Relaxed structures from a DFT study of a Si vacancy near the interface of Si3N4 on Si(111)

They can include metastable forms and reference structures, such as a clean host or a free molecule. Learned potentials proposed many of the starting structures, and made any amorphous part.

A periodic cell (H25N83Si171, charge -2), relaxed in r2SCAN:
279
Lattice="11.5491 0 0 0 13.3358 0 -0.9832 0.6514 26.3475" pbc="T T T"
Si 1.586 3.405 0.503
Si 7.392 6.531 0.454
Si 11.101 6.714 0.458
Si 3.583 6.947 0.563
Si 5.246 3.621 0.72
Si 1.769 10.203 0.671
Si 5.663 10.23 0.727
Si 3.479 0.221 0.798
Si 11.204 0.328 0.751
Si 9.292 10.259 0.937
Si 9.314 3.409 1.009
Si 1.591 5.71 1.131
Si 7.47 0.212 1.174
Si 11.293 9.026 1.276
Si 7.445 8.877 1.415
Si 5.404 5.787 1.529
Si 3.666 9.114 1.479
Si 1.562 12.419 1.511
Si 3.458 2.423 1.62
Si 7.231 2.507 1.645
Si 9.283 5.692 1.597
Si 5.447 12.43 1.574
Si 11.293 2.433 1.734
Si 9.412 12.437 1.831
Si 1.569 5.708 3.574
Si 11.292 9.046 3.714
Si 7.404 9.004 3.828
Si 3.62 9.053 3.846
Si 9.262 5.733 3.946
Si 5.436 5.785 3.888
Si 1.622 12.42 3.886
Si 5.452 12.468 3.923
Si 3.531 2.45 3.982
Si 11.256 2.399 4.044
Si 7.318 2.458 3.992
Si 9.397 12.413 4.115
Si 1.644 7.89 4.484
Si 3.438 4.729 4.623
Si 9.376 7.98 4.623
Si 3.56 11.278 4.634
Si 7.385 11.274 4.624
Si 11.229 4.652 4.656
Si 11.319 11.232 4.698
Si 1.639 1.293 4.758
Si 5.439 1.329 4.833
Si 9.276 1.332 4.774
Si 7.315 4.672 4.77
Si 5.502 7.953 4.755
Si 1.799 7.541 6.834
Si 3.009 5.291 6.905
Si 11.06 4.583 7.036
Si 9.484 8.045 6.983
Si -0.133 11.223 7.034
Si 3.607 11.255 6.982
Si 7.384 11.28 6.997
Si 1.705 1.338 7.098
Si 9.273 1.256 7.124
Si 7.141 4.748 7.122
Si 5.538 7.8 7.126
Si 5.483 1.587 7.18
Si -0.234 6.801 7.733
Si 1.794 9.925 7.673
Si 9.394 10.253 7.707
Si -0.23 0.193 7.821
Si 1.53 3.622 7.81
Si 7.604 6.936 7.777
Si 5.5 10.094 7.802
Si 3.673 13.522 7.765
Si 7.284 13.522 7.835
Si 9.092 3.494 7.869
Si 4.945 5.567 8.176
Si 1.763 10.106 9.999
Si 9.388 10.195 10.03
Si 5.53 3.662 10.123
Si -0.159 6.808 10.089
Si 3.644 13.495 10.101
Si 1.635 3.526 10.194
Si 9.303 3.474 10.235
Si 3.854 6.626 10.175
Si 7.471 6.829 10.16
Si 5.524 10.181 10.161
Si -0.234 13.535 10.19
Si 7.388 13.517 10.231
Si -0.211 9.071 10.692
Si 3.639 2.411 10.78
Si 3.634 8.916 10.778
Si 7.486 9.07 10.833
Si 1.729 12.363 10.82
Si 9.417 5.736 10.869
Si 9.368 12.392 10.858
Si 1.783 5.748 10.974
Si -0.29 2.44 11.075
Si 7.355 2.408 11.106
Si 5.476 12.371 11.088
Si 5.671 5.697 11.319
Si -0.249 9.082 12.983
Si 3.618 2.374 13.087
Si 3.512 9.01 13.112
Si 7.427 9.09 13.149
Si 9.381 5.801 13.193
Si 1.693 12.439 13.164
Si 9.393 12.355 13.18
Si 1.8 5.805 13.377
Si -0.288 2.561 13.519
Si 5.41 12.324 13.53
Si 7.462 2.32 13.609
Si 5.647 5.755 13.698
Si 9.39 8.049 13.861
Si -0.186 11.261 13.861
Si 1.684 1.364 13.987
Si 5.47 8.103 14.028
Si 7.465 11.258 14.009
Si 3.666 4.489 14.093
Si 1.553 8.059 14.06
Si 3.404 11.107 14.131
Si -0.226 5.03 14.198
Si 9.532 1.075 14.273
Si 5.319 1.224 14.315
Si 7.663 4.659 14.372
H 7.654 11.072 15.484
N 9.696 8.225 15.588
N 5.436 8.803 15.618
N 0.149 11.23 15.613
N 1.95 1.441 15.71
N 3.515 3.873 15.694
H 7.121 2.143 15.787
N -0.515 5.872 15.835
N 1.052 8.436 15.795
N 3.003 10.466 15.795
N 9.849 13.597 15.851
H 9.397 9.125 15.952
N 4.775 1.238 16.063
N 8.129 4.803 16.072
H 6.236 8.548 16.192
H 1.534 0.755 16.342
Si 3.328 2.234 16.299
Si -0.407 7.617 16.303
Si 1.333 10.117 16.304
Si 4.306 9.605 16.616
Si -0.588 12.405 16.64
H -0.276 3.147 16.669
Si 9.756 5.005 16.655
N 7.172 2.241 16.803
N 10.31 3.384 16.874
Si 8.766 13.375 17.187
Si 7.12 3.932 17.266
Si 4.024 4.379 17.273
N 7.044 13.018 17.271
Si 5.941 1.158 17.36
N 5.633 4.587 17.513
H 3.222 7.652 17.484
H 8.196 7.827 17.53
H 1.999 5.437 17.649
H 3.517 12.446 17.58
N 5.213 10.591 17.686
N 9.669 11.913 17.654
N 0.646 13.059 17.722
N 3.668 8.519 17.773
N 3.237 2.861 17.889
N 2.935 5.521 18.033
N 10.847 8.163 18.045
N 1.002 10.409 18.015
Si 6.611 11.516 18.039
H 0.316 0.569 18.181
N 9.615 5.798 18.186
Si 9.658 2.714 18.296
N 9.391 1.041 18.437
Si 9.292 7.423 18.402
N 7.847 10.364 18.526
N 3.219 12.177 18.514
N 8.179 3.603 18.653
Si 1.552 11.947 18.703
H 10.178 5.397 18.927
N 5.13 1.439 19.015
Si 0.09 9.35 19.03
Si 9.244 11.222 19.126
H 0.168 3.495 19.184
Si 4.451 11.169 19.179
Si 4.434 8.384 19.287
Si 3.749 2.549 19.448
N 6.127 8.117 19.365
H 7.333 1.079 19.547
N -0.593 2.887 19.456
N 5.888 12.074 19.492
Si 3.068 5.576 19.741
Si 7.344 9.257 19.674
Si 8.692 0.672 19.943
H 1.632 1.705 19.925
N 8.478 7.781 19.992
N 10.346 10.169 20
N 3.698 7.128 20.135
Si 7.788 4.18 20.178
Si 5.581 13.594 20.171
N 4.053 4.158 20.27
N 6.6 5.416 20.285
N 4.124 9.818 20.259
N 8.59 12.332 20.304
N 1.179 9.009 20.353
N 1.5 11.978 20.441
N 2.429 1.973 20.498
N 1.514 6.11 20.536
Si 6.826 7.016 20.466
Si 2.195 7.692 20.825
H 9.079 7.888 20.818
N 9.277 4.523 20.948
Si 10.369 3.158 21.024
N 9.166 1.814 21.166
N 6.766 3.242 21.238
Si 5.496 4.414 21.221
N 7.192 9.941 21.21
N 4.364 12.975 21.267
Si 1.355 10.499 21.369
N 6.567 0.658 21.572
Si 2.763 12.522 21.622
Si 7.727 11.558 21.704
N 0.333 3.919 21.802
Si 10.207 10.12 21.779
Si 0.655 5.581 21.913
Si 7.605 1.964 21.98
Si 3.764 9.652 22.029
N 6.519 7.363 22.136
Si 2.058 1.961 22.214
N 2.739 10.942 22.332
N 2.726 8.263 22.369
Si 9.413 5.046 22.535
N 10.696 6.216 22.527
Si 6.595 8.983 22.544
N 0.143 10.457 22.516
N 9.109 11.185 22.592
Si 5.481 13.15 22.577
N 9.6 8.715 22.746
N 2.414 13.677 22.78
N 5.165 5 22.861
N 6.517 11.896 23.005
H 2.6 5.505 23.107
N 5.071 9.556 23.065
N 0.582 1.917 23.197
N 3.318 2.701 23.245
N 8.034 5.514 23.322
N 1.679 5.903 23.289
N 9.939 3.622 23.413
Si 6.437 6.123 23.387
Si 0.089 3.525 23.503
Si 10.468 7.494 23.648
N 7.803 1.91 23.676
Si 1.966 7.565 23.774
Si 8.897 9.94 23.786
Si 3.286 1.085 24.04
Si 4.372 3.867 24.002
N 4.955 13.924 24.015
N 0.414 8.227 24.122
N 7.281 9.543 24.076
Si 5.933 10.662 24.076
Si 0.188 9.967 24.18
Si 6.346 1.546 24.572
Si 9.108 2.683 24.602
Si 0.571 1.712 24.912
N 5.59 3.007 24.862
N 10.165 10.185 24.893
Si 8.325 5.723 25.01
H 3.903 7.979 24.97
H 2.036 11.188 24.989
N 6.698 6.468 25.143
N 9.646 6.905 25.115
N 0.621 3.491 25.169
H 6.261 3.682 25.227
N 2.949 7.691 25.166
H 4.946 12.269 25.228
H 3.294 5.543 25.326
N 1.126 10.849 25.274
H 10.119 11.096 25.332
N 2.156 1.012 25.396
N 10.332 1.478 25.36
N 3.842 4.694 25.392
N 5.041 11.263 25.378
N 8.517 4.054 25.6
H 7.667 13.367 25.631
H 8.12 11.298 25.843
N 7.055 0.797 25.883

A periodic cell (H25N83Si171, charge -2), relaxed in r2SCAN:
279
Lattice="11.5491 0 0 0 13.3358 0 -0.9832 0.6514 26.3475" pbc="T T T"
Si 1.576 3.378 0.53
Si 7.377 6.501 0.474
Si 11.105 6.672 0.506
Si 3.579 6.904 0.589
Si 11.19 0.301 0.744
Si 5.235 3.589 0.727
Si 1.757 10.171 0.683
Si 5.657 10.209 0.739
Si 3.465 0.185 0.792
Si 9.295 3.381 1.019
Si 9.285 10.218 0.952
Si 7.455 0.181 1.166
Si 1.605 5.67 1.234
Si 11.284 8.982 1.308
Si 7.43 8.844 1.421
Si 3.655 9.076 1.467
Si 1.54 12.387 1.502
Si 3.448 2.376 1.616
Si 7.21 2.467 1.648
Si 5.395 5.742 1.571
Si 9.261 5.66 1.614
Si 5.432 12.41 1.599
Si 11.271 2.399 1.739
Si 9.393 12.406 1.823
Si 1.631 5.639 3.743
Si 3.589 9.01 3.821
Si 7.381 8.962 3.83
Si 11.267 8.977 3.759
Si 5.444 5.693 3.944
Si 1.574 12.372 3.874
Si 3.502 2.376 3.969
Si 7.295 2.417 3.997
Si 11.227 2.361 4.048
Si 9.241 5.683 3.959
Si 5.426 12.442 3.961
Si 9.363 12.373 4.105
Si 1.642 7.865 4.565
Si 3.518 11.226 4.588
Si 7.353 11.236 4.633
Si 11.211 4.618 4.654
Si 5.463 7.909 4.711
Si 9.327 7.917 4.652
Si 11.272 11.182 4.696
Si 1.598 1.234 4.752
Si 9.245 1.288 4.775
Si 3.517 4.57 4.787
Si 7.327 4.597 4.843
Si 5.407 1.32 4.872
Si 3.49 11.135 6.912
Si 11.041 4.56 7.003
Si 1.628 7.809 6.96
Si 9.264 7.874 7.021
Si 11.236 11.22 7.033
Si 7.33 11.264 7.009
Si 1.601 1.235 7.088
Si 9.225 1.262 7.126
Si 5.452 7.879 7.07
Si 3.528 4.438 7.22
Si 6.99 4.411 7.178
Si 5.346 1.349 7.273
Si 1.6 10.047 7.705
Si 9.265 10.127 7.714
Si 3.52 13.299 7.715
Si 1.422 3.529 7.757
Si 9.087 3.494 7.847
Si 3.545 6.707 7.839
Si 7.333 6.672 7.789
Si 11.217 6.766 7.753
Si 5.424 10.123 7.796
Si 11.198 13.483 7.819
Si 7.281 13.486 7.897
Si 4.05 2.627 9.131
Si 3.642 0.284 10.01
Si 1.687 10.197 10.019
Si 9.32 10.153 10.037
Si 1.754 3.467 10.08
Si -0.249 6.797 10.103
Si 7.362 6.766 10.145
Si 9.306 3.467 10.22
Si 3.61 6.763 10.208
Si 5.461 10.2 10.161
Si -0.278 13.539 10.183
Si 7.383 13.48 10.29
Si -0.255 9.074 10.695
Si 3.54 9.017 10.836
Si 7.403 9.031 10.82
Si 1.734 12.459 10.782
Si 9.335 5.726 10.874
Si 9.36 12.352 10.878
Si -0.237 2.459 11.01
Si 5.304 3.308 10.985
Si 1.666 5.692 10.963
Si 5.413 12.406 11.062
Si 5.514 5.687 11.217
Si 7.463 2.323 11.274
Si 3.93 2.527 12.879
Si -0.245 9.114 12.984
Si 7.426 9.115 13.139
Si 1.721 12.484 13.116
Si 9.385 5.83 13.195
Si 3.503 9.076 13.152
Si 9.408 12.373 13.199
Si 1.803 5.816 13.36
Si -0.197 2.595 13.451
Si 5.415 12.369 13.51
Si 5.634 5.819 13.632
Si 1.854 1.455 13.741
Si 7.604 2.316 13.696
Si 9.395 8.082 13.864
Si -0.158 11.299 13.858
Si 5.474 8.154 14.024
Si 7.463 11.287 13.993
Si 3.701 4.535 14.08
Si 1.556 8.079 14.055
Si -0.213 5.053 14.188
Si 3.416 11.166 14.153
Si 9.647 1.09 14.294
Si 5.417 1.27 14.309
Si 7.671 4.695 14.367
N 2.104 1.461 15.486
H 7.621 11.08 15.469
N 9.7 8.25 15.592
N 5.434 8.805 15.631
N 0.172 11.242 15.604
N 3.537 3.909 15.673
H 7.163 2.163 15.81
N -0.516 5.893 15.825
N 1.063 8.452 15.794
N 3.018 10.505 15.816
N 9.917 13.615 15.871
H 1.847 0.594 15.952
N 4.842 1.267 16.048
H 9.406 9.151 15.96
N 8.112 4.854 16.074
Si 3.397 2.262 16.242
H 6.227 8.529 16.205
Si -0.4 7.639 16.302
Si 1.348 10.134 16.306
H -0.301 3.166 16.635
Si 9.75 5.033 16.646
Si 4.32 9.629 16.629
Si -0.529 12.424 16.651
N 7.204 2.274 16.825
N 10.289 3.405 16.855
Si 8.817 13.381 17.197
Si 7.121 3.966 17.275
Si 4.022 4.397 17.265
N 7.088 13.032 17.273
Si 5.985 1.176 17.365
N 5.627 4.606 17.518
H 3.225 7.684 17.488
H 8.209 7.846 17.54
H 3.556 12.446 17.607
H 1.99 5.452 17.653
N 5.243 10.603 17.698
N 9.727 11.93 17.674
N 0.744 13.065 17.675
N 3.247 2.851 17.849
N 3.676 8.544 17.786
H 0.599 0.683 17.983
N 2.926 5.521 18.037
N 10.861 8.179 18.047
N 1.006 10.43 18.017
Si 6.643 11.531 18.043
N 9.629 5.816 18.182
Si 9.655 2.74 18.29
N 9.405 1.065 18.444
Si 9.306 7.439 18.408
N 7.879 10.378 18.533
N 3.256 12.181 18.54
N 8.184 3.637 18.66
Si 1.586 11.957 18.705
H 10.197 5.408 18.916
N 5.145 1.448 19.006
Si 0.106 9.361 19.036
Si 9.276 11.235 19.139
H 0.174 3.529 19.173
Si 4.489 11.176 19.202
Si 4.446 8.393 19.297
Si 3.753 2.554 19.422
N -0.594 2.929 19.443
N 6.141 8.129 19.368
N 5.925 12.088 19.498
H 7.347 1.081 19.554
Si 3.071 5.581 19.743
Si 7.362 9.268 19.678
Si 8.712 0.684 19.948
H 1.653 1.655 19.924
N 8.49 7.789 20
N 10.363 10.17 20.015
N 3.707 7.133 20.136
Si 7.794 4.198 20.189
Si 5.597 13.607 20.17
N 4.057 4.161 20.259
N 6.6 5.429 20.293
N 4.148 9.824 20.274
N 8.618 12.345 20.317
N 1.2 9.016 20.354
N 1.511 11.981 20.442
N 2.436 1.987 20.483
N 1.521 6.116 20.545
Si 6.834 7.028 20.474
Si 2.207 7.695 20.835
H 9.09 7.892 20.827
Si 10.377 3.178 21.015
N 9.28 4.539 20.962
N 9.176 1.832 21.168
N 6.773 3.253 21.243
Si 5.496 4.419 21.221
N 7.205 9.949 21.216
N 4.377 12.966 21.26
Si 1.365 10.504 21.375
N 6.571 0.671 21.576
Si 2.774 12.523 21.618
Si 7.747 11.563 21.713
N 0.334 3.921 21.808
Si 10.219 10.111 21.794
Si 0.66 5.583 21.921
Si 7.612 1.975 21.984
Si 3.773 9.656 22.042
N 6.525 7.371 22.144
Si 2.06 1.972 22.205
N 2.748 10.947 22.338
N 2.737 8.262 22.383
N 10.705 6.215 22.546
N 0.156 10.444 22.526
Si 9.417 5.05 22.552
Si 6.603 8.992 22.552
N 9.124 11.18 22.604
Si 5.489 13.15 22.574
N 9.61 8.708 22.768
N 2.416 13.686 22.762
N 5.165 5.004 22.864
N 6.533 11.905 23.013
H 2.61 5.499 23.107
N 5.081 9.567 23.076
N 0.588 1.924 23.201
N 3.319 2.704 23.242
N 8.039 5.521 23.337
N 1.689 5.895 23.293
N 9.942 3.631 23.433
Si 6.439 6.126 23.395
Si 0.09 3.528 23.514
N 7.807 1.908 23.68
Si 10.476 7.485 23.677
Si 1.976 7.553 23.788
Si 8.907 9.938 23.8
Si 3.283 1.084 24.032
Si 4.373 3.864 24.005
N 4.95 13.921 24.007
N 0.425 8.217 24.14
N 7.289 9.549 24.085
Si 5.944 10.671 24.088
Si 0.196 9.956 24.191
Si 6.344 1.539 24.568
Si 9.109 2.68 24.608
Si 0.571 1.706 24.913
N 5.594 3.002 24.859
N 10.174 10.177 24.909
Si 8.322 5.714 25.029
H 3.912 7.92 25.006
H 2.043 11.173 25.017
N 9.662 6.881 25.147
N 0.62 3.484 25.185
H 6.268 3.674 25.224
N 6.693 6.46 25.156
N 2.95 7.651 25.19
H 4.949 12.27 25.25
H 3.277 5.516 25.342
N 1.128 10.836 25.288
N 2.153 0.993 25.389
N 10.33 1.469 25.359
N 3.838 4.676 25.402
H 10.132 11.084 25.356
N 5.052 11.265 25.396
N 8.501 4.039 25.611
H 7.647 13.338 25.62
N 7.036 0.768 25.874
H 8.121 11.25 25.857

A periodic cell (H25N83Si171, charge -3, net moment 1 μB), relaxed in r2SCAN:
279
Lattice="11.5491 0 0 0 13.3358 0 -0.9832 0.6514 26.3475" pbc="T T T"
Si 1.605 3.4 0.519
Si 7.407 6.527 0.454
Si 11.148 6.712 0.454
Si 3.62 6.931 0.59
Si 5.269 3.61 0.732
Si 1.787 10.199 0.678
Si 5.683 10.223 0.73
Si 3.494 0.204 0.792
Si 11.216 0.329 0.756
Si 9.323 10.259 0.95
Si 9.339 3.404 1.001
Si 7.487 0.203 1.171
Si 1.635 5.712 1.172
Si 11.323 9.016 1.303
Si 7.472 8.87 1.399
Si 9.32 5.7 1.546
Si 3.687 9.11 1.476
Si 1.573 12.414 1.514
Si 3.481 2.396 1.608
Si 7.261 2.498 1.637
Si 5.447 5.759 1.581
Si 5.464 12.421 1.576
Si 11.31 2.428 1.749
Si 9.427 12.44 1.84
Si 1.688 5.709 3.649
Si 11.338 9.047 3.747
Si 7.452 8.995 3.804
Si 3.646 9.072 3.841
Si 9.362 5.748 3.863
Si 1.63 12.425 3.892
Si 5.487 12.46 3.923
Si 3.565 2.408 3.958
Si 7.382 2.439 3.98
Si 5.526 5.723 3.972
Si 11.276 2.409 4.066
Si 9.411 12.428 4.126
Si 1.702 7.914 4.546
Si 11.312 4.683 4.613
Si 9.411 7.971 4.621
Si 3.58 11.295 4.633
Si 7.41 11.253 4.61
Si 3.531 4.634 4.69
Si 5.534 7.948 4.689
Si 11.327 11.245 4.707
Si 1.656 1.292 4.77
Si 5.492 1.317 4.805
Si 9.299 1.336 4.846
Si 7.506 4.64 4.769
Si 10.901 4.689 6.937
Si 1.736 7.919 6.944
Si 3.494 4.465 7.048
Si 8.326 4.733 6.998
Si 5.53 7.842 7.036
Si 9.434 8.029 6.994
Si 7.37 11.176 6.981
Si 3.599 11.328 6.979
Si -0.24 11.351 7.048
Si 1.626 1.312 7.118
Si 9.15 1.342 7.216
Si 5.609 1.495 7.157
Si -0.215 6.849 7.717
Si 1.686 10.18 7.696
Si 9.371 10.223 7.706
Si 3.673 0.242 7.761
Si 11.193 0.266 7.839
Si 1.411 3.58 7.766
Si 3.601 6.689 7.765
Si 7.555 6.83 7.77
Si 5.463 10.091 7.785
Si 7.309 13.355 7.832
Si 7.636 2.986 8.358
Si 1.7 10.165 10.022
Si 9.36 10.17 10.03
Si 1.624 3.501 10.147
Si 3.652 6.727 10.14
Si -0.239 6.78 10.075
Si 7.444 6.819 10.127
Si 3.642 13.488 10.097
Si 9.184 3.385 10.239
Si 5.798 3.491 10.161
Si 5.489 10.159 10.15
Si -0.268 13.538 10.202
Si 7.384 13.465 10.26
Si 3.707 2.423 10.697
Si -0.246 9.046 10.691
Si 9.35 5.669 10.846
Si 3.561 8.974 10.809
Si 7.453 9.053 10.819
Si 1.704 12.396 10.839
Si 9.361 12.351 10.879
Si -0.328 2.441 11.047
Si 1.685 5.723 10.971
Si 5.594 5.67 11.081
Si 5.459 12.341 11.091
Si 7.428 2.274 11.361
Si 3.65 2.366 13.035
Si -0.27 9.067 12.983
Si 3.485 9.025 13.128
Si 7.407 9.071 13.14
Si 9.36 5.781 13.171
Si 9.38 12.334 13.2
Si 1.679 12.446 13.18
Si 1.778 5.784 13.37
Si -0.3 2.552 13.492
Si 5.611 5.732 13.534
Si 5.398 12.302 13.533
Si 7.473 2.254 13.741
Si 9.37 8.027 13.86
Si -0.193 11.246 13.87
Si 1.69 1.378 13.954
Si 5.446 8.078 13.993
Si 7.45 11.233 14.017
Si 3.662 4.472 14.06
Si 1.537 8.043 14.056
Si 3.39 11.11 14.148
Si -0.248 5.013 14.183
Si 9.545 1.054 14.301
Si 5.317 1.196 14.333
Si 7.636 4.64 14.346
H 7.624 11.028 15.493
N 9.684 8.214 15.589
N 5.398 8.713 15.615
N 0.151 11.207 15.623
N 1.952 1.474 15.682
N 3.548 3.874 15.678
H 7.095 2.149 15.819
N -0.537 5.864 15.82
N 1.046 8.418 15.797
N 3.003 10.452 15.811
H 9.39 9.12 15.945
N 9.878 13.582 15.87
N 4.76 1.209 16.077
N 8.089 4.817 16.056
H 6.169 8.396 16.199
H 1.562 0.753 16.291
Si 3.337 2.24 16.291
Si -0.417 7.606 16.298
Si 1.335 10.096 16.31
H -0.322 3.139 16.622
Si 9.723 5.008 16.634
Si 4.309 9.576 16.613
Si -0.569 12.389 16.65
N 7.135 2.259 16.835
N 10.276 3.387 16.866
Si 8.784 13.359 17.195
Si 7.1 3.95 17.274
Si 4.025 4.391 17.265
N 7.057 13.014 17.267
Si 5.933 1.149 17.371
N 5.625 4.626 17.534
H 3.229 7.638 17.5
H 8.19 7.853 17.538
H 3.525 12.43 17.575
H 1.986 5.425 17.662
N 5.229 10.571 17.673
N 9.688 11.906 17.672
N 0.671 13.046 17.718
N 3.67 8.509 17.787
N 3.247 2.868 17.881
N 2.926 5.522 18.032
N 10.847 8.157 18.047
N 1.007 10.395 18.022
Si 6.622 11.506 18.027
H 0.363 0.572 18.159
N 9.591 5.804 18.166
Si 9.647 2.719 18.296
N 9.389 1.044 18.438
Si 9.287 7.429 18.398
N 7.859 10.361 18.532
N 3.231 12.159 18.509
N 8.175 3.616 18.656
Si 1.566 11.932 18.704
H 10.141 5.388 18.91
N 5.124 1.43 19.02
Si 0.095 9.337 19.036
Si 9.254 11.215 19.138
H 0.157 3.508 19.179
Si 4.465 11.154 19.17
Si 4.443 8.375 19.294
Si 3.752 2.55 19.443
N 6.136 8.114 19.369
H 7.332 1.068 19.542
N -0.599 2.893 19.453
N 5.895 12.069 19.476
Si 3.075 5.571 19.74
Si 7.352 9.254 19.678
Si 8.692 0.669 19.943
H 1.632 1.71 19.924
N 8.485 7.778 19.996
N 10.355 10.16 20.008
N 3.712 7.118 20.141
Si 7.792 4.181 20.185
Si 5.584 13.583 20.169
N 4.058 4.154 20.271
N 6.604 5.416 20.295
N 4.137 9.812 20.26
N 8.599 12.33 20.312
N 1.189 8.998 20.359
N 1.512 11.967 20.44
N 2.433 1.974 20.494
N 1.526 6.105 20.539
Si 6.834 7.014 20.473
Si 2.21 7.684 20.834
H 9.089 7.883 20.819
N 9.283 4.526 20.948
Si 10.373 3.158 21.029
N 9.167 1.813 21.162
N 6.771 3.239 21.241
Si 5.5 4.411 21.226
N 7.203 9.939 21.214
N 4.376 12.953 21.266
Si 1.367 10.49 21.372
N 6.57 0.655 21.568
Si 2.772 12.514 21.621
Si 7.744 11.553 21.713
N 0.349 3.912 21.801
Si 10.221 10.111 21.786
Si 0.672 5.573 21.917
Si 7.608 1.96 21.981
Si 3.778 9.649 22.034
N 6.529 7.361 22.141
Si 2.066 1.962 22.213
N 2.749 10.935 22.334
N 2.747 8.256 22.376
Si 9.425 5.046 22.537
N -0.835 6.21 22.524
Si 6.608 8.98 22.55
N 0.156 10.452 22.52
N 9.125 11.177 22.598
Si 5.491 13.142 22.576
N 9.617 8.708 22.747
N 2.425 13.677 22.77
N 5.175 4.997 22.865
N 6.535 11.896 23.008
H 2.617 5.49 23.116
N 5.086 9.559 23.067
N 0.593 1.913 23.2
N 3.328 2.699 23.245
N 8.052 5.516 23.326
N 1.698 5.896 23.291
N 9.95 3.608 23.396
Si 6.452 6.117 23.393
Si 0.1 3.52 23.506
Si 10.491 7.487 23.648
N 7.814 1.898 23.673
Si 1.991 7.554 23.787
Si 8.914 9.93 23.793
Si 3.293 1.08 24.037
Si 4.384 3.861 24.01
N 4.961 13.917 24.008
N 0.438 8.221 24.116
N 7.296 9.54 24.078
Si 5.951 10.662 24.081
Si 0.207 9.96 24.184
Si 6.357 1.532 24.571
Si 9.122 2.674 24.598
Si 0.581 1.708 24.918
N 5.604 2.994 24.857
N 10.183 10.168 24.895
Si 8.345 5.723 25.02
H 3.922 7.987 24.982
H 2.049 11.188 24.994
N 6.712 6.465 25.141
N 9.678 6.9 25.109
N 0.629 3.49 25.173
H 6.27 3.666 25.234
N 2.977 7.672 25.182
H 4.966 12.268 25.235
H 3.338 5.552 25.338
N 1.14 10.845 25.277
N 2.164 0.998 25.389
N 10.342 1.473 25.358
N 3.867 4.691 25.402
H 10.135 11.065 25.36
N 5.057 11.261 25.379
N 8.539 4.045 25.59
H 7.681 13.348 25.629
N 7.059 0.771 25.875
H 8.156 11.291 25.85
